Computed values

monoclinic AuAg₃Sn₄ (C2/m, no. 12) / DFT (PBEsol) / average distance from the Ag site to its 8 nearest neighbors 2.840 Å